According to r²SCAN+rVV10, tricarbonyl(trimethylenemethane)ruthenium adsorbed on a full inhibitor layer of benzoic acid (bound by PhCOOH + OH* → C7H5O2* + H2O; 0.7 per nm²) on methylated a-SiO2 (SiOCH model) with 2.8 Si-CH3 and 1.4 OH per nm² (1.45 nm² surface unit cell) (remark: not checked against measurements; one patch of a glass that a learned potential made; the slab may have a lower form) has an adsorption energy for molecular (undissociated) adsorption, negative if favourable of -0.60 eV.